Computed values

magnesium hexafluorostannate (#149) | MGGAC (remark: doubtful) | hole mass (harmonic mean over directions) 5.772 m_e
PtNi4Al5 (P4/m) | EAM (force field) (remark: doubtful: it relaxed to a cell whose proportions differ from the given one's by over 8%) | lowest optical phonon at the zone centre (negative if imaginary) -39.57 cm⁻¹
Sc$_2$CuGeO$_5$ (#156) | r2SCAN+rVV10 | lattice constant a 3.207 Å | lattice constant c 11.98 Å | density 4.762 g/cm³ | mean distance to the nearest neighbour 2.101 Å
MnZn$_{12}$ (#204) | DFT (PBEsol) | magnetic moment 0.16 μB per atom